First-principles data

*NH<sub>2</sub>NH → *NHNH + *H over Cu(111) by harmonic transition-state theory on r²SCAN+rVV10//rev-vdW-DF2 (remark: the same calculation in rev-vdW-DF2 missed its lab check on barriers) → decadic logarithm of the forward rate coefficient in s⁻¹ at 200 °C -1.2, decadic logarithm of the forward rate coefficient in s⁻¹ at 300 °C 1.4, decadic logarithm of the forward rate coefficient in s⁻¹ at 400 °C 3.3, log10 of the reverse rate coefficient in s⁻¹ per surface site at 300 °C, for unit coverages of the reacting species 5.0
elementary step NH<sub>3</sub>* → NH<sub>2</sub>* + H* on NH-covered Mo(110) with 12.5 preadsorbed NH per nm², 1.12 nm² of surface per periodic cell by harmonic transition-state theory on optB88-vdW//rev-vdW-DF2 (remark: the same calculation in rev-vdW-DF2 missed its lab check on clean surfaces' barriers) → decadic logarithm of the forward rate coefficient in s⁻¹ at 200 °C 3.6, decadic logarithm of the forward rate coefficient in s⁻¹ at 300 °C 5.2, decadic logarithm of the forward rate coefficient in s⁻¹ at 400 °C 6.4, log10 of the reverse rate coefficient in s⁻¹ per surface site at 300 °C, for unit coverages of the reacting species 1.5, log10(s<sub>r</sub>) at 300 °C, with s<sub>r</sub> the reactive sticking coefficient without blocking by the layer -6.3
reaction RuCp2* → Ru(Cp)* + (Cp)* on Ru(0001) precovered with 7.5 H per nm², 1.59 nm² of surface per periodic cell by harmonic transition-state theory on optB88-vdW//rev-vdW-DF2 (remark: the same calculation in rev-vdW-DF2 missed its lab check on clean surfaces' barriers; DFT didn't follow the whole path; may be too fast, as any rise to the separated fragments isn't counted) → decadic logarithm of the forward rate coefficient in s⁻¹ at 200 °C -1.9, decadic logarithm of the forward rate coefficient in s⁻¹ at 300 °C 0.7, decadic logarithm of the forward rate coefficient in s⁻¹ at 400 °C 2.5, log10(s<sub>r</sub>) at 300 °C, with s<sub>r</sub> the reactive sticking coefficient without blocking by the layer -6.7
cleavage of adsorbed cyclo[CH(SiI<sub>3</sub>)CHCHCHCH] into adsorbed cyclopentadienyl and adsorbed SiI<sub>3</sub> on the Si-terminated Mo<sub>3</sub>Si(110) surface by harmonic transition-state theory on r²SCAN+rVV10//rev-vdW-DF2 (remark: the same calculation in rev-vdW-DF2 missed its lab check on barriers) → decadic logarithm of the forward rate coefficient in s⁻¹ at 200 °C 6.2, decadic logarithm of the forward rate coefficient in s⁻¹ at 300 °C 7.4, decadic logarithm of the forward rate coefficient in s⁻¹ at 400 °C 8.2, log10 of the reverse rate coefficient in s⁻¹ per surface site at 300 °C, for unit coverages of the reacting species 1.9, log10 of the fraction of gas-phase collisions with the surface that lead to reaction at 300 °C 0.0
reaction Al(Me-amd)* → Al* + Me-amd* on Ir(111), Me-amd: N,N'-dimethylacetamidinate by harmonic transition-state theory on rev-vdW-DF2 (remark: this method missed its lab check on barriers) → decadic logarithm of the forward rate coefficient in s⁻¹ at 200 °C 2.0, decadic logarithm of the forward rate coefficient in s⁻¹ at 300 °C 3.3, decadic logarithm of the forward rate coefficient in s⁻¹ at 400 °C 4.3, log10 of the reverse rate coefficient in s⁻¹ per surface site at 300 °C, for unit coverages of the reacting species 9.3
reaction Ti(CH3CH(CH3)O)3N* → Ti(CH3CH(CH3)O)3* + N* on N/Ti-terminated TiN(100) by harmonic transition-state theory on rev-vdW-DF2 (remark: this method missed its lab check on barriers; the saddle has no imaginary mode on a rigid slab) → decadic logarithm of the forward rate coefficient in s⁻¹ at 200 °C -11.7, decadic logarithm of the forward rate coefficient in s⁻¹ at 300 °C -7.3, decadic logarithm of the forward rate coefficient in s⁻¹ at 400 °C -4.2
the reaction SiH3Cl* → SiH2Cl* + H* on Si-terminated C54-TiSi2(111) precovered with 8.8 Si per nm², 1.36 nm² cell by harmonic transition-state theory on RPBE//rev-vdW-DF2 (remark: the reactant is unbound in this method, so this means little) → decadic logarithm of the forward rate coefficient in s⁻¹ at 200 °C 0.8, decadic logarithm of the forward rate coefficient in s⁻¹ at 300 °C 2.7, decadic logarithm of the forward rate coefficient in s⁻¹ at 400 °C 4.0
reaction Ru(acac)(CO)2* → Ru(CO)2* + acac* on Al-terminated RuAl(100), acac: acetylacetonate by harmonic transition-state theory on rev-vdW-DF2 (remark: this method missed its lab check on barriers; an earlier saddle may be higher) → decadic logarithm of the forward rate coefficient in s⁻¹ at 200 °C 10.9, decadic logarithm of the forward rate coefficient in s⁻¹ at 300 °C 11.5, decadic logarithm of the forward rate coefficient in s⁻¹ at 400 °C 11.8, log10 of the reverse rate coefficient in s⁻¹ per surface site at 300 °C, for unit coverages of the reacting species 9.3
decomposition of adsorbed SiClF<sub>3</sub> to adsorbed SiF<sub>3</sub> and adsorbed Cl on the silicon-terminated (10-11) face of hexagonal MoSi<sub>2</sub> by harmonic transition-state theory on optB88-vdW//rev-vdW-DF2 (remark: the same calculation in rev-vdW-DF2 missed its lab check on barriers) → decadic logarithm of the forward rate coefficient in s⁻¹ at 200 °C 4.1, decadic logarithm of the forward rate coefficient in s⁻¹ at 300 °C 5.5, decadic logarithm of the forward rate coefficient in s⁻¹ at 400 °C 6.5, log10 of the reverse rate coefficient in s⁻¹ per surface site at 300 °C, for unit coverages of the reacting species -0.4, log10 of the fraction of gas-phase collisions with the surface that lead to reaction at 300 °C -7.3
MoO(NH)Cl<sub>3</sub>(ad) → MoO(HCl)NCl<sub>2</sub>(ad) step on the Mo/N termination of β-Mo<sub>2</sub>N(001) by harmonic transition-state theory on rev-vdW-DF2 (remark: this method missed its lab check on barriers; no saddle was found on the path) → decadic logarithm of the forward rate coefficient in s⁻¹ at 200 °C -0.2, decadic logarithm of the forward rate coefficient in s⁻¹ at 300 °C 2.5, decadic logarithm of the forward rate coefficient in s⁻¹ at 400 °C 4.3
reaction Hf(N(CH3)2)2(NH2)* → Hf(HN(CH3)2)(N(CH3)2)(NH)* on Hf/N-terminated HfN(100) by harmonic transition-state theory on optB88-vdW//rev-vdW-DF2 (remark: the same calculation in rev-vdW-DF2 missed its lab check on barriers; the program warned about an electronic state) → decadic logarithm of the forward rate coefficient in s⁻¹ at 200 °C 3.3, decadic logarithm of the forward rate coefficient in s⁻¹ at 300 °C 5.3, decadic logarithm of the forward rate coefficient in s⁻¹ at 400 °C 6.7, log10 of the reverse rate constant in s⁻¹ at 300 °C 8.0
decomposition of adsorbed SiH<sub>3</sub>OC(CH<sub>3</sub>)(CHC(CH<sub>3</sub>)(O)) to adsorbed acetylacetonate and adsorbed SiH<sub>3</sub> on the silicon-terminated (111) surface of NiSi<sub>2</sub>, acac: acetylacetonate by harmonic transition-state theory on optB88-vdW//rev-vdW-DF2 (remark: the same calculation in rev-vdW-DF2 missed its lab check on barriers; a lower, chelated state may have been missed) → decadic logarithm of the forward rate coefficient in s⁻¹ at 200 °C 3.7, decadic logarithm of the forward rate coefficient in s⁻¹ at 300 °C 5.5, decadic logarithm of the forward rate coefficient in s⁻¹ at 400 °C 6.7